{"formula": "rhombohedral bismuth scandate (BiScO₃)", "sg": "R3c, rhombohedral", "case": "V_O defect", "xc": "r²SCAN, against HSE06's band edges", "O vacancy donor level below the CBM [eV]": 1.64, "energy separation between the deepest defect level and the nearest band edge [eV]": 1.64, "EA − EV [eV]": 3.30}